Calculated properties

In experiments on Si (Fd-3m), the defect level above the valence band is 0.4 eV (for Fe, donor, heat-treatment centre attributed mostly to Fe).
Q: What does HSE give for the point defect Fe_{Si} in diamond cubic Si (lowest-energy configuration for each charge state) (remark: the spin is unsure)?
A: The donor level (+/0) above Ev is 0.10 eV, the rate of change with pressure of ET − EV for the (+1/0) level is 2 meV/GPa and the pressure derivative of the (+1/0) level depth below the conduction-band minimum is -20 meV/GPa.

Q: What does HSE give for vanadium on Mo's site beside a vacancy of S in free-standing monolayer 2H-MoS2 (remark: such values missed their lab check)?
A: The double acceptor level (−/2−) above Ev is 2.53 eV, the double acceptor level (−/2−) below Ec is -0.30 eV and the ε(-1/-2) − E_vac is -3.85 eV.